Computed values

PBEsol ΔSCF on HSE06 geometries predicts that a Si atom (bonded to 1 H at 1.46 Å and 3 O at 1.60 to 1.63 Å; 4.8 Å into the amorphous SiO2 from the interface) in a stack of Si(111)–SiO2 interface (remark: atoms' shifts narrowly missed their lab check; one small model of the interface; the frozen core made Si's shifts 12% too large in test molecules; includes this model's interface dipole) has a core-level Si 2p binding-energy shift (relative to the mean line inside the Si) of 2.94 eV, an initial-state part of the Si 2p shift (relative to the mean line inside the Si) of 0.70 eV and a final-state (screening) part of the Si 2p shift (relative to the mean line inside the Si) of 2.24 eV.

HSE06 ΔSCF predicts that a Si atom (bonded to 4 C at 1.79 to 1.92 Å; 1.8 Å from the defect's centre; 1.4 Å into the 4H-SiC from the interface at the C face (000-1) of 4H-SiC) at a C dangling bond (backed by three Si) (charge -1; 0.8 Å into the 4H-SiC from the interface at the C face (000-1) of 4H-SiC) in a stack of SiO2 on the polar faces of 4H-SiC (remark: atoms' shifts narrowly missed their lab check; one small model of the interface; the frozen core made Si's shifts 12% too large in test molecules) has a core-level Si 2p binding-energy shift (relative to the same atom without the defect) of -1.00 eV.

PBEsol ΔSCF on r2SCAN geometries predicts that N_{i}-N_{i} in elemental silicon-I (charge 0, atom: Si with 2 N at 1.73 to 1.76 Å and 3 Si at 2.31 to 2.48 Å, 1.7 Å from the defect) (remark: such values missed their lab check; one k-point can split like atoms by about 0.3 eV; the frozen core may make Si's shifts 10 to 20% too large; r2SCAN's shift here is within 25% of that measured for like bonds) has a core-level Si 2p binding-energy shift (relative to the perfect crystal) of 0.79 eV.

HSE06 ΔSCF on r2SCAN geometries predicts that a vacancy of C next to a vacancy of C in 4H-SiC (space group P63mc) (4H polytype, charge +2, on the C site with 4 Si at 1.89 Å and the C site with 4 Si at 1.88 to 1.90 Å, atom: Si with 3 C at 1.84 to 1.87 Å, 2.0 Å from the defect) (remark: such values missed their lab check; the frozen core may make Si's shifts 10 to 20% too large) has a core-level Si 2p binding-energy shift (relative to the same site in the perfect crystal) of 0.90 eV and a core-level Si 2p binding-energy shift (relative to the mean over Si's sites in the perfect crystal) of 0.92 eV.

PBEsol ΔSCF on HSE06 geometries predicts that a Si atom (bonded to 1 F at 1.60 Å, 1 O at 1.65 Å and 2 Si at 2.30 to 2.32 Å; bonded to the added F; 0.7 Å into the Si from the Si/SiO2 interface at the channel's upper face) at a Si dangling bond (backed by two Si and one O) with added F (charge 0; 0.2 Å into the Si from the Si/SiO2 interface at the channel's upper face) in a stack of (001) silicon with HfO2 over an interlayer of SiO2 (remark: atoms' shifts narrowly missed their lab check; one small model of the interface; the frozen core made Si's shifts 12% too large in test molecules) has a core-level Si 2p binding-energy shift (relative to the mean line inside the Si without the defect) of 1.71 eV, an initial-state part of the Si 2p shift (relative to the mean line inside the Si without the defect) of 0.96 eV and a final-state (screening) part of the Si 2p shift (relative to the mean line inside the Si without the defect) of 0.75 eV.

r2SCAN ΔSCF on HSE06 geometries gives a Si atom (bonded to 4 O at 1.60 to 1.63 Å; 1.1 Å into the amorphous SiO2 from the interface) in a stack of SiO2 on Si0.75Ge0.25(001) biaxially strained to the Si lattice constant (remark: atoms' shifts narrowly missed their lab check; one small model of the interface; the alloy is an ordered stand-in; the frozen core made Si's shifts 12% too large in test molecules; includes this model's interface dipole) a core-level Si 2p binding-energy shift (relative to the mean line inside the Si0.75Ge0.25) of 3.73 eV.

PBEsol ΔSCF on HSE06 geometries gives a Si atom (bonded to 3 O at 1.70 to 1.75 Å and 1 Hf at 2.90 Å; 1.4 Å from the defect's centre; 0.6 Å into the amorphous SiO2 from the interface) at an O vacancy (charge -1; spin moment 1 μB; 0.2 Å into the monoclinic HfO2 from the interface) in a stack of amorphous SiO2 with a monoclinic HfO2(001) overlayer (remark: atoms' shifts narrowly missed their lab check; one small model of the interface; the mean of any spin-split line; the frozen core made Si's shifts 12% too large in test molecules) a core-level Si 2p binding-energy shift (relative to the mean line inside the amorphous SiO2 without the defect) of -2.38 eV.